{"formula": "HfZrSn₂O₈", "sg": "C2", "xc": "SevenNet-l3i5 (machine-learned potential)", "shear sound speed (polycrystalline) [km s⁻¹]": 3.029, "Debye temperature from elastic constants [K]": 442.8}
{"formula": "SnSi₅", "sg": "Cmc2₁", "xc": "MGGAC", "direction-averaged hole mass mh (harmonic mean) [mₑ]": 0.337}